| crystal | symmetry | case | functional | remark | energy of formation [eV per atom] |
|---|---|---|---|---|---|
| KNaPo | P4/nmm | - | PBEsol+D3 | - | -0.9 |
| W₃Sn | Pm3̄n | - | HSE06 | - | 0.4 |
| Y₂NiRh | Pmma | SL with (m, n) = (1, 1) | PBEsol | - | -0.5 |
| Sc₄AuCuAgCd | R3̄m | SL with (m, n) = (2, 2) | HSE06 | - | -0.4 |
| LaAuInGa₂ | Imm2 | - | r2SCAN | - | -0.7 |
| Sr₄CdInSi₂ | Pmm2 | SL with (m, n) = (1, 1) | r²SCAN-L | - | -0.4 |
| Pt₂Pd₂Ni₂AlGa | Pmmm | SL with (m, n) = (1, 1) | PBEsol | - | -0.5 |
| TaTiSi | P4/nbm | SL with (m, n) = (2, 2) | HSE06 | - | -0.7 |
| CaPd₂SnSi | I4mm | - | rMS-RPBEl | doubtful: it includes the strain energy of another functional's geometry | -0.7 |
| zircon-type ScPO₄ | - | - | vdW-DF-cx | doubtful: it includes the strain energy of another functional's geometry | -3.1 |
| Hf₄GaGe | P4/nbm | SL with (m, n) = (1, 1) | AM05 | - | -0.6 |
| FeCoRuGe | R3̄m | SL with (m, n) = (2, 2) | PBEsol | - | -0.1 |